| compound | space group | system | theory | remark | result |
|---|---|---|---|---|---|
| Ti5Si3 (pentatitanium trisilicide) | P6_3/mcm | 0.2 at.% Ti-rich | r2SCAN + dilute-defect thermodynamics | this method missed its lab check on diffusion in compounds; a lower path may exist; uses lower magnetic states in which it wasn't relaxed | E_a = E_f + E_m for diffusion in the ab plane mediated by Si antisite-vacancy pairs at 300 °C, effective value 11.19 eV; E_a = E_f + E_m for diffusion in the ab plane mediated by Ti antisite-vacancy pairs at 300 °C, effective value 4.32 eV; Q_eff (E_f + E_m) for diffusion via Si interstitials, ⊥ c, 300 °C 7.20 eV; Q_eff (E_f + E_m) for diffusion via Ti interstitials, ⊥ c, 300 °C 4.85 eV |
| ZrSi2 (zirconium disilicide) | Cmcm | 0.2 at.% Zr-rich | PBEsol + dilute-defect thermodynamics | the same calculation in r2SCAN missed its lab check on diffusion in compounds; a lower path may exist | apparent b-axis diffusion activation energy at 300 °C, Si antisite–vacancy complex mechanism, formation plus migration 13.69 eV; apparent b-axis diffusion activation energy at 300 °C, Zr antisite–vacancy complex mechanism, formation plus migration 2.45 eV; apparent activation energy for b-axis diffusion at 300 °C, Zr interstitial mechanism, formation plus migration 8.10 eV |